Computed values

[DFT (PBE)] VTaC2 (P-6m2, hexagonal) (remark: without LO-TO splitting): highest-frequency Γ mode without LO–TO splitting = 769 cm-1